First-principles data

formula, symmetry, theory, a-axis length [Å], cell parameter along the c axis [Å]
MoWS3Se, P3m1, r2SCAN+D3(BJ), 3.200, 25.07